Calculated properties

scalar-relativistic r2SCAN gives the O + K system (two neutral atoms in free space) (lowest electronic state found, relative to the separated-atom limit) (remark: not checked against measurements) an interaction energy ΔE_int at 0.8 Å of 74.12 eV, an interaction energy ΔE_int at 0.9 Å of 42.28 eV, an interaction energy ΔE_int at 1 Å of 24.63 eV, an interaction energy ΔE_int at 1.1 Å of 14.67 eV, an interaction energy ΔE_int at 1.2 Å of 8.854 eV and an interaction energy ΔE_int at 1.3 Å of 5.200 eV.

r2SCAN ΔSCF on r2SCAN+rVV10 geometries predicts that a surface N atom (bonded to 2 H and 2 Si; donating 2 H bonds to N; 1.4 Å below the adsorbate-free surface's top heavy atom) beside the adsorbed product of the step N-H* + MoCl5 → N-MoCl4* + HCl on β-Si3N4(0001) with 6.0 NH2 and 6.0 NH per nm² (coverage 0.67 per nm²) (remark: its lab check passed, but had no case like this; the product may have lower forms) has a N 1s core-level binding energy (CLBE, from the surface's pre-adsorption vacuum level, aligned to one measured peak) of 403.11 eV, a N 1s CLS relative to the substrate component of 2.69 eV, a N 1s CLS in the initial-state approximation, relative to the substrate peak of 2.19 eV and a relaxation contribution to the N 1s chemical shift with respect to the substrate peak of 0.50 eV.